r2SCAN gives Ti7Nb8C16Bi in P-1, triclinic a volume per atom of 11.1 Å3/atom.
r2SCAN gives Zr2C (dizirconium carbide) in P-3m1, trigonal a volume per atom of 17.4 Å3/atom.
r2SCAN predicts that LiNi3Si in Cmcm, orthorhombic has a volume per atom of 10.3 Å3/atom.
r2SCAN predicts that AuAsSe in Pnma, orthorhombic has a volume per atom of 25.1 Å3/atom.
r2SCAN gives AgCu2SbTe4 in I-42m a volume per atom of 29.6 Å3/atom.
r2SCAN gives Ca8O in Fm-3m, cubic (non-spin-polarized) a volume per atom of 35.2 Å3/atom.
HSE06 predicts that BeZnGe2As4 in I-4, tetragonal has a volume per atom of 21.2 Å3/atom.
rev-vdW-DF2 predicts that Ta5Se2 in I4/mmm, tetragonal has a volume per atom of 18.8 Å3/atom.